Relaxed structures from a DFT study of the aqueous cleavage of the Ga-P bond of Ga(OH)2(H2O)-PH2 (a cluster model of GaP) by H3PO4; 1 further explicit water

They can include metastable forms and fragments. Learned potentials proposed many of the starting structures.

The reactants' complex (1 Ga, 11 H, 8 O and 2 P atoms, singlet), relaxed in B3LYP-D4 in a continuum of water:
22
pbc="F F F"
O -1.268 0.901 -1.275
Ga -1.503 0.913 0.676
O -1.11 -0.963 1.073
O 0.09 1.642 1.251
P -3.613 1.557 1.392
O 0.717 -2.038 -0.258
P 1.507 -1.335 -1.337
O 0.771 -0.282 -2.126
O 2.031 -2.388 -2.424
O 2.859 -0.766 -0.736
O 2.517 0.587 1.448
H -2.042 0.593 -1.775
H -1.881 -1.555 1.05
H 1.598 0.978 1.403
H 0.059 2.605 1.344
H -3.453 2.881 0.899
H -4.248 1.081 0.211
H -0.352 -1.41 0.506
H -0.431 0.39 -1.631
H 2.5 -3.153 -2.049
H 2.738 -0.246 0.132
H 2.514 0.008 2.226

The products' complex (1 Ga, 11 H, 8 O and 2 P atoms, singlet), relaxed in B3LYP-D4 in a continuum of water:
22
pbc="F F F"
O -0.35 2.067 -0.259
Ga 0.783 0.757 -0.908
O 0.222 0.316 -2.703
O 2.582 0.954 -1.005
P 1.995 0.818 2.683
O -2.058 -1.835 -0.118
P -1.177 -0.983 0.727
O 0.224 -0.71 0.135
O -0.98 -1.731 2.115
O -1.816 0.416 1.086
O -1.73 -1.303 -2.755
H -0.746 2.62 -0.949
H -1.364 1.189 0.6
H -1.887 -1.562 -1.808
H 2.952 1.149 -0.129
H 1.958 -0.582 2.914
H 0.602 1.004 2.886
H 0.929 0.017 -3.301
H -0.561 -0.368 -2.762
H -1.515 -2.127 -3.22
H 2.359 1.152 4.014
H -0.422 -1.258 2.758

An intermediate (1 Ga, 11 H, 8 O and 2 P atoms, singlet), relaxed in B3LYP-D4 in a continuum of water:
22
pbc="F F F"
O 1.621 0.565 0.677
Ga 0.651 -1.162 0.785
O -1.13 -0.621 1.039
O 0.266 2.104 -0.908
P 1.677 -2.751 2.119
O -0.088 0.246 -2.784
P -0.403 -1.189 -2.182
O 0.647 -1.481 -1.084
O -0.452 -2.168 -3.293
O -1.813 -1.078 -1.454
O -1.885 1.944 0.627
H 1.17 1.246 0.074
H -1.583 -1.121 1.735
H -1.648 1.017 0.891
H 0.556 2.995 -1.158
H 1.74 -1.878 3.24
H 2.978 -2.416 1.65
H -1.832 2.466 1.442
H 1.795 0.997 1.531
H 0.035 0.975 -2.109
H -0.573 2.201 -0.37
H -1.728 -0.893 -0.467

An intermediate (1 Ga, 11 H, 8 O and 2 P atoms, singlet), relaxed in B3LYP-D4 in a continuum of water:
22
pbc="F F F"
O -1.059 -1.089 0.718
Ga 0.403 -0.155 1.385
O 0.51 0.125 3.186
O -0.58 -1.215 -1.939
P 2.39 -1.185 0.467
O 0.87 0.952 -1.793
P 0.315 2.087 -0.837
O 1.101 3.329 -1.03
O 0.339 1.543 0.616
O -1.201 2.32 -1.215
O -2.904 0.652 -0.181
H -2.313 -0.034 0.229
H 0.588 -0.706 3.678
H 0.312 0.109 -1.872
H -0.035 -1.981 -2.174
H 3.441 -0.29 0.214
H 2.194 -1.838 -0.759
H -3.374 1.065 0.56
H -1.871 1.671 -0.807
H -0.801 -1.331 -0.979
H 2.973 -2.167 1.285
H -1.302 -1.864 1.249
